Relaxed structures from a DFT study of the C vacancy at the 30° Shockley partial in C (Fd-3m)

They can include metastable forms and reference structures, such as a clean host or a free molecule. Learned potentials proposed many of the starting structures, and made any amorphous part.

The defect in the dipole's cell (C575, charge -3, net moment 1 μB), relaxed in r2SCAN:
575
Lattice="13.4648 -12.3769 0.6472 12.7765 12.3769 -0.4994 0 0 10.0687" pbc="T T T"
C 7.855 5.926 -0.177
C 10.812 3.854 -0.056
C 16.623 4.378 -0.072
C 12.255 5.911 -0.054
C 16.611 5.91 -0.085
C 9.327 6.438 -0.111
C 18.056 6.428 -0.127
C 9.337 7.992 -0.093
C 9.402 1.784 -0.023
C 13.778 1.8 0.015
C 10.848 2.312 -0.016
C 15.215 2.318 -0.006
C 15.182 3.858 -0.041
C 12.267 4.369 -0.043
C 13.711 6.422 -0.049
C 13.718 7.962 -0.036
C 10.814 8.494 -0.044
C 15.17 8.471 -0.044
C 10.85 10.039 0.004
C 15.194 10.01 -0.009
C 12.327 10.549 0.031
C 8.117 -0.292 0.134
C 12.399 -0.261 0.087
C 9.508 0.238 0.077
C 13.832 0.256 0.069
C 8.142 -1.855 0.206
C 16.851 -1.781 0.177
C 18.38 -4.356 0.311
C 6.736 -3.944 0.312
C 6.735 -2.457 0.303
C 5.28 -4.432 0.374
C 19.846 -3.813 0.378
C 19.839 -2.238 0.351
C 3.852 -1.86 0.467
C 21.413 -1.722 0.583
C 3.886 -0.281 0.558
C 2.506 0.251 0.621
C 21.642 -0.267 0.738
C 2.629 1.816 0.74
C 25.876 -0.261 0.762
C 24.453 0.265 0.79
C 4.129 2.319 0.803
C 4.161 3.866 0.863
C 21.643 2.362 0.979
C 21.683 3.899 1.001
C 5.643 4.363 0.977
C 7.119 6.456 1.044
C 20.224 1.936 1.079
C 8.606 3.847 1.139
C 18.791 4.398 1.115
C 18.783 5.921 1.109
C 6.027 -0.437 1.201
C 7.183 1.747 1.155
C 8.638 2.297 1.187
C 17.386 2.33 1.212
C 13.003 3.855 1.226
C 17.354 3.869 1.176
C 10.069 4.369 1.179
C 14.451 4.369 1.216
C 10.06 5.918 1.167
C 14.438 5.907 1.205
C 11.525 6.429 1.198
C 15.886 6.42 1.186
C 11.535 7.974 1.215
C 15.889 7.953 1.194
C 13 8.482 1.233
C 14.581 -0.255 1.336
C 11.658 0.251 1.335
C 16.015 0.265 1.315
C 11.594 1.796 1.268
C 15.955 1.808 1.254
C 13.037 2.313 1.26
C 13.034 10.025 1.274
C 14.493 10.538 1.277
C 11.743 -10.547 1.38
C 13.202 -10.03 1.383
C 13.236 -8.487 1.427
C 14.699 -7.975 1.445
C 13.234 -3.859 1.442
C 13.202 -2.318 1.409
C 10.288 -1.817 1.418
C 14.644 -1.799 1.402
C 10.228 -0.272 1.361
C 18.877 -0.201 1.359
C 7.347 0.203 1.351
C 10.347 -7.964 1.466
C 10.353 -6.432 1.478
C 14.712 -6.431 1.465
C 11.799 -5.915 1.459
C 16.175 -5.917 1.496
C 11.789 -4.377 1.451
C 16.169 -4.369 1.488
C 8.886 -3.886 1.495
C 17.631 -3.842 1.529
C 8.861 -2.347 1.464
C 17.608 -2.291 1.487
C 6.01 -1.91 1.549
C 19.075 -1.702 1.511
C 19.117 -6.446 1.619
C 7.456 -5.944 1.56
C 7.45 -4.422 1.556
C 20.59 -4.35 1.685
C 4.558 -3.918 1.657
C 4.573 -2.394 1.671
C 22.071 -3.852 1.796
C 22.097 -2.299 1.848
C 4.739 0.214 1.792
C 23.6 -1.807 1.92
C 1.785 -0.27 1.86
C 0.366 0.258 1.894
C 23.696 -0.25 2.035
C 22.25 0.269 2.034
C 4.865 1.767 2.058
C 22.35 1.831 2.181
C 6.386 2.25 2.302
C 19.526 2.372 2.35
C 6.385 3.827 2.285
C 20.956 4.404 2.289
C 7.855 5.926 2.34
C 19.507 3.897 2.357
C 7.858 4.36 2.356
C 16.625 4.376 2.443
C 16.612 5.91 2.431
C 9.326 6.439 2.406
C 18.058 6.428 2.388
C 9.336 7.994 2.422
C 18.149 0.276 2.548
C 9.394 1.783 2.497
C 13.78 1.8 2.531
C 18.108 1.827 2.47
C 10.845 2.309 2.502
C 15.217 2.317 2.509
C 10.811 3.853 2.461
C 15.184 3.857 2.475
C 12.267 4.368 2.473
C 12.255 5.911 2.463
C 13.712 6.423 2.467
C 13.72 7.964 2.48
C 10.813 8.494 2.473
C 15.175 8.473 2.471
C 10.85 10.039 2.521
C 15.206 10.015 2.505
C 12.324 10.548 2.549
C 13.911 -10.551 2.626
C 12.405 -0.261 2.603
C 16.732 -0.239 2.602
C 9.469 0.24 2.607
C 13.838 0.256 2.584
C 11.025 -10.029 2.664
C 15.384 -10.035 2.652
C 11.06 -8.486 2.704
C 15.422 -8.492 2.704
C 12.514 -7.972 2.696
C 12.525 -6.431 2.713
C 13.98 -5.916 2.718
C 9.616 -4.392 2.741
C 13.97 -4.374 2.71
C 11.056 -3.868 2.71
C 15.423 -3.856 2.723
C 11.026 -2.327 2.678
C 15.39 -2.313 2.686
C 8.119 -1.837 2.727
C 12.461 -1.806 2.656
C 16.836 -1.784 2.693
C 8.025 -0.301 2.661
C 16.898 -7.986 2.754
C 8.181 -6.451 2.793
C 16.91 -6.434 2.774
C 9.625 -5.926 2.75
C 18.381 -5.919 2.841
C 18.38 -4.355 2.826
C 6.717 -3.903 2.832
C 6.702 -2.356 2.823
C 5.277 -4.423 2.891
C 19.853 -3.817 2.894
C 19.858 -2.245 2.875
C 3.887 -1.859 2.981
C 21.372 -1.762 3.105
C 3.991 -0.301 3.062
C 2.553 0.246 3.119
C 25.866 -0.261 3.28
C 21.495 -0.219 3.309
C 24.443 0.266 3.313
C 2.64 1.811 3.25
C 4.135 2.311 3.315
C 4.164 3.863 3.377
C 21.658 2.367 3.494
C 21.675 3.894 3.519
C 5.645 4.361 3.492
C 20.234 1.857 3.6
C 18.788 4.402 3.636
C 18.781 5.924 3.628
C 7.12 6.454 3.562
C 20.234 0.406 3.667
C 7.162 1.739 3.681
C 8.632 2.291 3.706
C 17.379 2.333 3.729
C 8.603 3.843 3.656
C 13.003 3.854 3.742
C 17.352 3.871 3.696
C 10.069 4.367 3.695
C 14.45 4.369 3.733
C 10.06 5.916 3.683
C 14.437 5.907 3.722
C 11.526 6.427 3.714
C 15.885 6.419 3.702
C 11.537 7.972 3.73
C 15.888 7.951 3.712
C 13.002 8.481 3.748
C 18.939 -0.206 3.83
C 11.661 0.251 3.844
C 15.997 0.264 3.841
C 11.595 1.796 3.783
C 15.949 1.808 3.776
C 13.037 2.313 3.776
C 13.038 10.024 3.787
C 14.497 10.537 3.789
C 11.737 -10.546 3.896
C 13.199 -10.029 3.9
C 13.235 -8.487 3.944
C 13.199 -2.319 3.928
C 10.289 -1.817 3.93
C 14.64 -1.8 3.921
C 10.235 -0.271 3.869
C 14.571 -0.255 3.864
C 7.271 0.202 3.935
C 10.343 -7.969 3.984
C 14.699 -7.974 3.962
C 10.35 -6.435 3.996
C 14.711 -6.43 3.982
C 11.797 -5.917 3.976
C 16.175 -5.916 4.014
C 11.787 -4.378 3.968
C 16.168 -4.368 4.004
C 8.886 -3.886 4.006
C 13.232 -3.861 3.959
C 17.631 -3.842 4.044
C 8.863 -2.348 3.975
C 17.602 -2.293 3.997
C 19.063 -1.739 4.028
C 19.118 -6.447 4.136
C 7.455 -5.944 4.067
C 7.45 -4.422 4.062
C 20.592 -4.354 4.203
C 4.554 -3.921 4.178
C 4.564 -2.401 4.206
C 5.984 -1.907 4.159
C 22.074 -3.855 4.315
C 22.1 -2.3 4.371
C 23.605 -1.81 4.438
C 1.797 -0.271 4.364
C 4.662 0.22 4.375
C 0.377 0.258 4.398
C 5.972 -0.434 4.522
C 23.714 -0.25 4.564
C 22.285 0.282 4.611
C 4.845 1.776 4.586
C 22.358 1.84 4.708
C 6.378 2.261 4.823
C 6.382 3.83 4.804
C 20.955 4.409 4.808
C 19.52 2.379 4.893
C 19.507 3.903 4.878
C 7.857 4.36 4.874
C 7.856 5.924 4.857
C 16.61 5.911 4.949
C 9.328 6.436 4.922
C 18.055 6.429 4.905
C 9.339 7.989 4.938
C 9.402 1.784 5.011
C 13.775 1.8 5.049
C 18.109 1.831 4.988
C 10.848 2.311 5.018
C 15.212 2.319 5.027
C 10.813 3.854 4.977
C 15.181 3.859 4.993
C 12.267 4.369 4.99
C 16.621 4.379 4.961
C 12.256 5.91 4.979
C 13.711 6.422 4.984
C 13.719 7.962 4.997
C 10.817 8.491 4.989
C 15.171 8.47 4.989
C 10.858 10.033 5.036
C 15.195 10.01 5.024
C 13.916 -10.551 5.139
C 12.397 -0.262 5.122
C 16.749 -0.242 5.115
C 9.508 0.238 5.111
C 13.828 0.256 5.105
C 18.173 0.283 5.071
C 12.334 10.546 5.063
C 11.033 -10.025 5.185
C 15.388 -10.037 5.166
C 11.062 -8.485 5.222
C 15.424 -8.493 5.218
C 12.516 -7.971 5.213
C 12.525 -6.43 5.23
C 13.98 -5.915 5.235
C 13.97 -4.373 5.227
C 11.054 -3.867 5.227
C 15.424 -3.856 5.241
C 11.022 -2.326 5.196
C 15.39 -2.313 5.203
C 8.142 -1.855 5.24
C 12.457 -1.806 5.174
C 16.838 -1.786 5.21
C 8.117 -0.292 5.168
C 16.899 -7.988 5.27
C 8.179 -6.443 5.31
C 16.911 -6.435 5.29
C 9.624 -5.923 5.268
C 9.614 -4.39 5.258
C 18.38 -4.356 5.343
C 6.736 -3.944 5.345
C 6.735 -2.457 5.336
C 18.382 -5.92 5.358
C 5.28 -4.431 5.407
C 19.854 -3.822 5.414
C 19.85 -2.245 5.396
C 3.853 -1.86 5.5
C 21.376 -1.763 5.632
C 3.889 -0.281 5.59
C 2.51 0.251 5.652
C 25.89 -0.263 5.792
C 24.474 0.262 5.824
C 2.631 1.816 5.773
C 4.13 2.319 5.836
C 21.518 -0.213 5.882
C 4.162 3.866 5.897
C 21.669 2.38 6.02
C 21.68 3.904 6.039
C 5.644 4.362 6.011
C 20.228 1.906 6.147
C 18.779 5.933 6.145
C 7.121 6.452 6.079
C 6.027 -0.437 6.235
C 7.183 1.746 6.189
C 8.638 2.297 6.221
C 17.373 2.34 6.247
C 8.607 3.846 6.173
C 17.349 3.878 6.211
C 10.07 4.368 6.212
C 18.784 4.418 6.151
C 10.061 5.916 6.2
C 14.437 5.908 6.239
C 11.527 6.426 6.232
C 15.885 6.422 6.22
C 11.539 7.97 6.249
C 15.889 7.954 6.228
C 11.593 1.796 6.303
C 15.946 1.811 6.292
C 13.036 2.313 6.295
C 13.002 3.855 6.26
C 14.449 4.37 6.251
C 13.003 8.48 6.266
C 13.041 10.023 6.307
C 14.498 10.537 6.31
C 11.752 -10.545 6.412
C 13.208 -10.029 6.416
C 13.199 -2.318 6.444
C 14.641 -1.8 6.438
C 10.227 -0.272 6.396
C 14.573 -0.256 6.377
C 18.893 -0.206 6.361
C 7.347 0.203 6.385
C 11.656 0.252 6.37
C 16.001 0.265 6.354
C 13.239 -8.486 6.46
C 10.348 -7.964 6.501
C 14.701 -7.974 6.479
C 10.352 -6.431 6.513
C 14.712 -6.43 6.498
C 11.799 -5.916 6.493
C 16.176 -5.917 6.531
C 11.787 -4.377 6.485
C 16.168 -4.369 6.522
C 8.886 -3.885 6.529
C 13.233 -3.86 6.476
C 8.861 -2.347 6.498
C 17.599 -2.297 6.518
C 10.287 -1.816 6.453
C 20.223 0.431 6.461
C 7.455 -5.938 6.594
C 7.45 -4.419 6.59
C 17.631 -3.845 6.563
C 6.01 -1.91 6.583
C 19.059 -1.747 6.552
C 19.118 -6.447 6.654
C 20.595 -4.358 6.72
C 4.557 -3.916 6.69
C 4.573 -2.393 6.704
C 22.08 -3.863 6.83
C 4.74 0.214 6.826
C 22.112 -2.316 6.886
C 23.619 -1.819 6.949
C 1.794 -0.27 6.891
C 0.383 0.257 6.925
C 23.753 -0.255 7.062
C 22.365 0.27 7.12
C 4.866 1.767 7.092
C 22.391 1.848 7.223
C 6.386 2.25 7.337
C 6.385 3.827 7.32
C 20.959 4.418 7.325
C 19.511 2.443 7.404
C 19.502 3.934 7.391
C 7.858 4.359 7.391
C 7.856 5.924 7.375
C 9.328 6.435 7.44
C 18.055 6.436 7.424
C 9.393 1.783 7.532
C 18.1 1.847 7.505
C 10.845 2.309 7.537
C 15.214 2.319 7.546
C 10.811 3.853 7.495
C 15.182 3.86 7.511
C 12.266 4.369 7.508
C 16.622 4.381 7.479
C 12.256 5.911 7.498
C 16.61 5.914 7.467
C 13.712 6.423 7.502
C 9.34 7.986 7.458
C 13.721 7.964 7.515
C 10.818 8.489 7.507
C 15.176 8.474 7.506
C 15.208 10.015 7.54
C 12.403 -0.261 7.639
C 16.734 -0.24 7.636
C 9.468 0.24 7.642
C 13.835 0.256 7.622
C 18.135 0.287 7.589
C 13.778 1.801 7.567
C 10.86 10.032 7.555
C 12.333 10.546 7.579
C 13.918 -10.55 7.66
C 11.05 -10.02 7.7
C 15.388 -10.035 7.686
C 11.07 -8.48 7.739
C 15.425 -8.491 7.738
C 12.52 -7.968 7.73
C 12.528 -6.428 7.747
C 13.971 -4.372 7.745
C 11.056 -3.866 7.744
C 11.025 -2.326 7.713
C 15.389 -2.313 7.721
C 12.46 -1.805 7.691
C 16.837 -1.786 7.731
C 8.025 -0.301 7.696
C 16.899 -7.986 7.788
C 8.183 -6.441 7.828
C 16.912 -6.433 7.808
C 9.627 -5.921 7.785
C 13.982 -5.914 7.752
C 9.617 -4.39 7.776
C 15.425 -3.855 7.758
C 8.119 -1.836 7.762
C 18.383 -5.92 7.875
C 5.276 -4.418 7.926
C 18.381 -4.356 7.861
C 6.716 -3.9 7.867
C 19.859 -3.824 7.93
C 6.702 -2.355 7.858
C 19.862 -2.256 7.914
C 3.888 -1.859 8.016
C 21.406 -1.776 8.14
C 3.993 -0.301 8.098
C 2.556 0.246 8.155
C 20.283 0.425 8.248
C 25.891 -0.261 8.308
C 21.607 -0.224 8.341
C 24.485 0.263 8.34
C 2.642 1.811 8.285
C 4.135 2.311 8.349
C 4.164 3.863 8.411
C 21.683 2.384 8.526
C 5.645 4.361 8.527
C 20.26 1.896 8.585
C 21.687 3.907 8.552
C 7.12 6.454 8.597
C 7.161 1.739 8.716
C 8.631 2.292 8.741
C 8.603 3.844 8.691
C 17.351 3.877 8.73
C 10.068 4.367 8.731
C 18.786 4.418 8.67
C 10.06 5.916 8.719
C 18.779 5.933 8.662
C 15.884 6.421 8.738
C 15.887 7.952 8.748
C 18.988 -0.201 8.83
C 11.595 1.796 8.818
C 15.951 1.81 8.811
C 13.037 2.314 8.812
C 17.38 2.337 8.77
C 13.003 3.855 8.777
C 14.45 4.37 8.768
C 14.437 5.908 8.757
C 11.526 6.427 8.75
C 11.537 7.972 8.767
C 13.002 8.481 8.784
C 13.038 10.025 8.824
C 14.497 10.538 8.825
C 11.754 -10.544 8.932
C 13.207 -10.027 8.935
C 10.234 -0.27 8.903
C 14.577 -0.255 8.897
C 11.661 0.252 8.879
C 16.008 0.266 8.877
C 13.239 -8.485 8.979
C 10.351 -7.962 9.018
C 14.701 -7.973 8.996
C 10.354 -6.43 9.03
C 14.713 -6.428 9.016
C 11.8 -5.914 9.011
C 16.177 -5.915 9.048
C 11.789 -4.376 9.003
C 16.171 -4.365 9.039
C 8.887 -3.885 9.041
C 13.234 -3.859 8.994
C 8.863 -2.347 9.01
C 13.201 -2.318 8.962
C 17.608 -2.287 9.031
C 10.289 -1.816 8.964
C 14.643 -1.799 8.957
C 7.271 0.202 8.97
C 7.456 -5.938 9.103
C 7.451 -4.419 9.096
C 17.635 -3.84 9.079
C 19.083 -1.739 9.067
C 19.118 -6.447 9.171
C 20.593 -4.352 9.24
C 4.553 -3.92 9.214
C 4.563 -2.4 9.242
C 5.984 -1.906 9.195
C 22.078 -3.859 9.348
C 22.114 -2.316 9.407
C 1.798 -0.271 9.402
C 4.661 0.22 9.411
C 0.379 0.258 9.436
C 23.614 -1.81 9.462
C 5.971 -0.434 9.559
C 23.742 -0.248 9.563
C 22.313 0.27 9.632
C 4.844 1.776 9.621
C 22.365 1.839 9.742
C 6.381 3.831 9.839
C 20.96 4.41 9.839
C 6.378 2.262 9.857
C 19.542 2.355 9.922
C 19.515 3.899 9.893
C 7.857 4.361 9.908
C 18.128 1.83 10.018
C 16.782 -0.239 10.139
C 18.256 0.297 10.127
C 13.917 -10.551 10.176
C 11.035 -10.023 10.218
C 15.388 -10.037 10.202
C 12.518 -7.969 10.248
C 11.023 -2.326 10.23
C 15.397 -2.309 10.237
C 12.458 -1.805 10.208
C 11.066 -8.482 10.256
C 15.425 -8.493 10.254
C 16.899 -7.988 10.305
C 8.181 -6.442 10.344
C 12.527 -6.428 10.264
C 16.911 -6.435 10.325
C 9.626 -5.922 10.302
C 13.982 -5.914 10.269
C 9.615 -4.389 10.293
C 13.972 -4.371 10.262
C 11.054 -3.866 10.262
C 15.428 -3.853 10.275
C 18.38 -5.92 10.392
